DFT results

We ran r2SCAN meta-GGA on Sn substituting for Al in La2PtAl3 (R-3m) (1 in 12) and found that its unit-cell parameter a is 5.710 Å, its unit cell dimension c is 13.67 Å, its mean distance between the dopant and its 6 nearest neighbours is 2.958 Å and its relative change in volume per atom is 1.661 %.
When the (010) face of orthorhombic Nb5Ge (Cmmm, orthorhombic) (film 13.5 angstroms in thickness) is calculated with HSE06 hybrid DFT, the calculated electronic band gap is 0.0 eV.
When a (110)-cut slab of InPt2Sc (roughly 7 Å in thickness, outermost In sites occupied by Sn) is calculated with r2SCAN meta-GGA (remark: doubtful), the WF is 4.3 eV.
We ran r2SCAN meta-GGA on a neutral indium vacancy (site 3 of 3) in monoclinic Al4GaIn3As8 (Cm, monoclinic) (supercell of 32 atoms) and found that its total magnetic moment per cell is 1.094 μB and its largest on-site spin moment is 0.367 μB.
We ran GGA-PBEsol on an indium dopant on a gallium site in hexagonal GaPdLa (P-6m2, hexagonal) (1 out of 12) and found that its ΔE_sub is 0.4 eV.
When a neutral O vacancy (next to 1 Hf and 2 Ti) in Hf2TiVO8 (Pmmm) (36-atom cell) is calculated with r2SCAN meta-GGA, the total magnetic moment per cell is 5 μB and the largest on-site spin moment is 1.318 μB.
We ran HSE06 hybrid DFT on a neutral N vacancy (site 3 of 7) in Sc4Al3N7 (Cm) (42-atom cell) and found that its calculated largest energy gap near the Fermi level is 0.830 eV and its calculated highest occupied to lowest unoccupied eigenvalue gap is 0.000 eV.
When a lead dopant on an indium site in monoclinic V2In2O7 (C2/m, monoclinic) (25% Pb doping) is calculated with HSE06 hybrid DFT (remark: doubtful), the calculated largest energy gap near the Fermi level is 1.887 eV.
When a neutral selenium vacancy in orthorhombic MoSSe (Pmma, orthorhombic) (supercell size: 24 atoms, reference: pure elements) is calculated with rev-vdW-DF2, the E_f is 2.9 eV.
When the (010) surface of CsMgInAs2 (C2/m) (8.8 Å film) is calculated with vdW-DF-cx, the calculated minimum vertical band gap is 0.590 eV.
When the (110) surface of Cr2FeAl (F-43m) (8.0 Å film) is calculated with SevenNet-0 (machine-learned potential), the surface energy γ is 2.2 J m⁻².
When tetragonal Pd2MnHf3 (P4mm, tetragonal) is calculated with GGA-PBEsol, the N(E) within ~0.4 eV of E_F is 0.694 states/eV per atom, the DOS spin polarization near E_F is -8.68 % and the largest on-site spin moment is 3.208 μB.
When a neutral Co vacancy (site 6 of 7) in V3Co13 (Amm2) (32-atom cell) is calculated with GGA-PBEsol (remark: doubtful), the average outward movement of the atoms coordinating the defect site is -0.044 Å and the largest displacement of a host atom is 0.154 Å.
When the (110) face of tetragonal AlRu3Nb2 (P4/mmm, tetragonal) (film 6.6 angstroms in thickness) is calculated with r2SCAN meta-GGA, the average distance from each atom to its closest neighbor is 2.610 Å, the film thickness (nucleus to nucleus) is 4.577 Å and the minimum distance between any two atoms is 2.541 Å.
When a neutral gallium vacancy (site 1 of 2) in monoclinic Al3Ga4As7 (C2, monoclinic) (supercell of 28 atoms) is calculated with GGA-PBEsol, the average outward movement of the atoms coordinating the defect site is -0.285 Å and the largest displacement of a host atom is 0.342 Å.
We ran HSE06 hybrid DFT on the (100) surface of TiNi2Al5 (I4/mmm) (7.8 Å film) (remark: doubtful: it includes the strain energy of another functional's geometry) and found that its surface energy γ is 1.9 J m⁻².
We ran HSE06 hybrid DFT on the (100) face of orthorhombic ZrHf2N (Cmmm, orthorhombic) (film 4.8 angstroms in thickness) and found that its calculated electronic band gap is 0.0 eV.
We ran HSE06 hybrid DFT on the (110) face of cubic FeMoV2 (Fm-3m, cubic) (film 4.1 angstroms in thickness) (remark: doubtful: it includes the strain energy of another functional's geometry) and found that its surface energy γ is 3.1 J m⁻².
We ran BEEF-vdW on orthorhombic Ta4VTiHf2Ge4 (Amm2, orthorhombic) and found that its N(E) within ~0.4 eV of E_F is 0.568 states/eV per atom.
When the (100) face of orthorhombic Ni5V (Cmmm, orthorhombic) (film 5.2 angstroms in thickness) is calculated with GGA-PBEsol, the surface energy γ is 2.9 J m⁻².
We ran SOGGA on a phosphorus dopant on a tellurium site in alpha-tellurium(IV) oxide (P41212, tetragonal) (1 out of 8) (remark: doubtful: it includes the strain energy of another functional's geometry) and found that its ΔE_sub is -1.8 eV.
When CaPb4S5 (Immm) is calculated with r2SCAN meta-GGA, the electron band mass is 0.28 m0.
We ran r²SCAN+D3(BJ) on the (110) face of cubic ZnAuPdSc (F-43m, cubic) (film 6.8 angstroms in thickness) and found that its surface energy γ is 1.6 J m⁻².
We ran HSE06 hybrid DFT on the (100) face of tetragonal Cd5OS4 (I-4m2, tetragonal) (film 8.1 angstroms in thickness) (remark: doubtful: the cells may differ in a second way, such as a distortion that only some of them made, so their differences needn't come from the stated change) and found that its E_vac − E_CBM is 4.2 eV.
When a niobium dopant on a calcium site in hexagonal Hf3CaN4 (P63/mmc, hexagonal) (1 out of 6) is calculated with HSE06 hybrid DFT, the N(E) within ~0.4 eV of E_F is 0.200 states/eV per atom.
When the (110) face of tetragonal Co2RhHf3 (P4/mmm, tetragonal) (film 8.9 angstroms in thickness) is calculated with N12, the N(E) within ~0.2 eV of E_F is 0.697 states/eV per atom, the DOS spin polarization near E_F is 4.25 % and the largest on-site spin moment is 0.617 μB.
When the (010) face of orthorhombic Mg2RaS3 (Immm, orthorhombic) (film 5.2 angstroms in thickness) is calculated with GGA-PBEsol, the VBM depth below vacuum is 5.3 eV.
We ran GGA-PBEsol on LaScLu2S6 (Pmn21) and found that its orientationally averaged effective hole mass (harmonic average) is 0.591 m0 and its formation energy referenced to the Pnma phases of LaLuS3 and ScLuS3 is 7.405 meV atom⁻¹.
When a neutral Au vacancy (site 1 of 3) in PdAu3 (Pmm2) (32-atom cell) is calculated with optPBE-vdW, the N(E) within ~0.4 eV of E_F is 0.392 states/eV per atom.
When the (001) face of orthorhombic PdZrSb (Pnma, orthorhombic) (film 7.9 angstroms in thickness) is calculated with HISS, the N(E) within ~0.2 eV of E_F is 0.506 states/eV per atom.
We ran HSE06 hybrid DFT on a neutral germanium vacancy in orthorhombic PtHfGe (Pnma, orthorhombic) (supercell size: 24 atoms, reference: pure elements) (remark: doubtful: it includes the strain energy of another functional's geometry) and found that its E_f is 2.5 eV.
When the (110) face of tetragonal Sn3CdSe4 (P4/mmm, tetragonal) (film 8.8 angstroms in thickness) is calculated with HSE06 hybrid DFT, the E_vac − E_CBM is 3.8 eV.